Calculated properties

1. KLiHgSe2 in I-4m2: DFT (PBEsol) (remark: without LO-TO splitting) highest Γ-point phonon frequency 293 cm^-1